First-principles data

crystal	system	theory	remark	log10 of the Eyring rate constant per bond (s⁻¹) at 80 °C and 1 M etchant	log10 of the Eyring rate constant per bond (s⁻¹) at 160 °C and 1 M etchant
the aqueous cleavage of the Si-O bond of SiF3-OSi(OSiH3)3 (a cluster model of SiO2) by water (helped by H3PO4)	3 further explicit waters, etchant at 1 mol/L, associative path	ωB97M-V/C-PCM//B3LYP-D4	this method missed its lab check; the change with temperature is unreliable	5.2	4.6